Simulation summary

| Compound | Symmetry | System | Theory | Result |
|---|---|---|---|---|
| La3 Pt2 Si4 | C2/m | neutral V_{Pt} defect, 27-atom host supercell | WC | density of states within about 0.4 eV of the Fermi level 0.634 states/eV per atom |
| Bi2 S6 Ta3 | P63/mcm | neutral S_{Bi} defect, 44-atom host supercell | HSE06 | density of states within about 0.4 eV of the Fermi level 0.264 states/eV per atom |
| La2CoPt3Ge4 | C222 | Pd substituting for Pt (4-fold site), 1 in 9 | HISS | density of states within about 0.4 eV of the Fermi level 0.351 states/eV per atom; spin polarisation near the Fermi level -4.62 %; net spin moment of the cell 5.9 μB; largest spin moment on one atom 1.937 μB |
| HfZr2Ti2N5 | I4mm | neutral Ti-on-Zr antisite (site 2 of 2), 50-atom cell | HSE12s | density of states within about 0.4 eV of the Fermi level 0.341 states/eV per atom |
| Ga1 Ru1 | P4/mmm | neutral V_{Ru} defect, -1.5% biaxial strain in the (001) plane, 32-atom supercell | PBEsol | density of states within about 0.4 eV of the Fermi level 0.795 states/eV per atom |
| BaIr2B2 | I4/mmm | Cl substituting for B, 1 in 10 | LDA | density of states within about 0.4 eV of the Fermi level 0.308 states/eV per atom |
| C1 In2 O1 Ti4 | P-3m1 | B_{C} defect, 1 of 4 replaced | PBEsol | density of states within about 0.4 eV of the Fermi level 0.585 states/eV per atom |
| Au1 Ta8 | C2/m | - | HISS | density of states within about 0.4 eV of the Fermi level 0.609 states/eV per atom |